Computed values

At the r2SCAN level, Sc4Ni2CuZn (R-3m) shows a mean Bader charge (Sc) of 1.48 e, a mean Bader charge (Ni) of -1.65 e, a mean Bader charge (Cu) of -1.41 e and a mean Bader charge (Zn) of -1.21 e. At the r2SCAN level, cubic AlCuMnNi (F-43m) shows a plasma frequency of 6.94 eV, a rms Fermi velocity of 7.30 ×10⁵ m/s, a resistivity times mean free path of 8.08 ×10⁻¹⁶ Ω m² and a spin polarisation of current of 53 %.